Simulation summary

r2SCAN+rVV10 gives NaSnTe in P-3m1 a volume of 36.7 Å³ per atom.